Calculations on Pb3BeN2O (No. 123) with HSE06 yield a calculated electronic band gap of 0.00 eV.

With HSE06, we obtain for Ti2N (R-3m) (at 8 GPa) (remark: without LO-TO splitting) a top zone-centre optical mode of 668 cm-1.

With PBEsol, we obtain for Ca2Mg3Al (No. 166) a bulk modulus B of 36 GPa.

Calculations on NbAl2Mn3 (No. 123) with PBEsol yield a D(E) averaged from about 0.2 eV below to about 0.2 eV above E_F of 0.863 states/eV per atom, a spin polarisation of the electronic states near the Fermi level of -81.89 %, a polycrystalline shear modulus in the Voigt-Reuss-Hill approximation of 83.47 GPa, a VRH Young's modulus of 216.7 GPa, a second-order elastic constant C11 of 279.9 GPa and a second-order elastic constant C12 of 137.6 GPa.